DFT results

Q: What does r²SCAN give for an O atom (bonded to 1 In, 1 Ga and 3 Zn at 1.95 to 2.64 Å) in amorphous InGaZnO₄ (a-InGaZnO₄) (pristine structure from quench run 6) (remark: such values missed their lab check; a learned potential made the glass)?
A: The quadrupole coupling C_Q of ¹⁷O is -2.76 MHz and the field-gradient asymmetry η is 0.56.